{"formula": "free-standing (-111) slab of monoclinic (P21/c) Hf0.5Zr0.5O2 with 6 cation layers", "case": "Hf and Zr in alternate planes, bare, doped with 1 Y for Hf and 1 interstitial H per 44 Å² cell, dopants in the outermost cation layer", "xc": "LDA on r2SCAN+rVV10 geometries", "remark": "not checked against measurements", "E_sol relative to bixbyite Y2O3 and H2O (taken up) and monoclinic HfO2 (given off) [eV per Y]": -1.780, "change in E_vac(dopant side) − E_vac(far side) due to doping [eV]": -0.92}
{"formula": "a free-standing (-111) film of 6 cation layers cut from monoclinic (P21/c) HfO2", "case": "bare, doped with 2 Y for Hf and 1 O vacancy per 44 Å² cell, dopants in the outermost cation layer", "xc": "PBEsol on r2SCAN+rVV10 geometries", "remark": "not checked against measurements", "dopant solution energy (bixbyite Y2O3 consumed, monoclinic HfO2 formed) [eV per Y]": -0.356, "change in E_vac(dopant side) − E_vac(far side) due to doping [eV]": -1.09}